Calculated properties

Ru thermal ALD process RuCl₄/O₂/H₂ on Ru(0001), doses: 10 Pa for 2 s then 100 Pa for 10 s then 100 Pa for 10 s, with 5 s purges / a mean-field microkinetic model on r²SCAN+rVV10//rev-vdW-DF2 (worse than guessing on published processes) (remark: this model missed its lab check; the precursor may be bound too weakly, as this method favours another spin; unlimited, CVD-like growth from an endless supply of gas, with solid RuO2 favoured) / net number of Ru atoms deposited per unit area per cycle at 300 °C 1.5 atoms/nm²